First-principles data

Q: What does optB86b-vdW give for LaNiCu2 [R-3m, No. 166]?
A: The E_form is -0.16 eV per atom.